Simulation summary

[DFT-LDA] Zr2PtNiGe2 (space group R3m): formation energy = -0.94 eV per atom
[GGA-PBEsol] PdRb2F5 (space group P4/mmm): formation energy = -2.14 eV per atom
[RPA@r2SCAN] NiIrScMg (space group F-43m): formation energy = -0.58 eV per atom
[HSE] Ga2Al2GeAs2Se (space group C2): formation energy = -0.47 eV per atom
[r²SCAN] HfAg2BeTe3Se (space group P1): formation energy = -0.48 eV per atom
[BLYP] Cu2LiSbS4 (space group I-42m): formation energy = -0.47 eV per atom
[PET-OMat-S (machine-learned potential)] Pd4Li4Ge (space group I4/mmm): formation energy = -0.49 eV per atom
[RPA@r2SCAN] AuSbAs (space group P3m1): formation energy = 0.07 eV per atom
[PET-OMat-S (machine-learned potential)] Mo5Ta3 (space group Amm2): formation energy = -0.12 eV per atom
[MACE-MPA-0 (machine-learned potential)] In2NaCsBr4 (space group P2/m): formation energy = -1.26 eV per atom
[r2SCAN+SOC] RuNb2HfN4 (space group P3m1): formation energy = -0.83 eV per atom
[r2SCAN-L] Mo3TiTa2 (space group P4/mmm): formation energy = -0.12 eV per atom
[GGA-PBEsol] Ru6TiTa (space group P4/mmm): formation energy = -0.18 eV per atom
[rev-vdW-DF2] ordered VSe0.75S1.25 (space group Cm) (remark: doubtful: it includes the strain energy of another functional's geometry): formation energy = -0.90 eV per atom
[r2SCAN-L] Mg6SSe2Te3 (space group Pm) (remark: doubtful: it includes the strain energy of another functional's geometry): formation energy = -1.20 eV per atom
[GGA-PBEsol] VScB4 (space group P6/mmm): formation energy = -0.90 eV per atom